First-principles data

Calculations on NaSbF6 (Fm-3m) with DFT (r2SCAN) yield an electron effective mass of 0.94 m0.
With DFT (PBE), we obtain for cubic ordered Mg0.75Zn0.25O (Pm-3m, #221) a ΔE (vs. R-3m phase) of -3.18 meV/atom.
Calculations on rock salt PbS (under 3 GPa pressure) with GW (G0W0@PBE) yield a calculated minimum direct band gap of 0.477 eV. Experimentally, PbS (rocksalt, Fm-3m) at ambient pressure has a smallest direct gap of 0.41 eV (300 K, direct).
Calculations on monoclinic YLuF6 (yttrium lutetium fluoride) (P2/m, #10) with DFT (r2SCAN) yield a volume of 14.2 Å3/atom.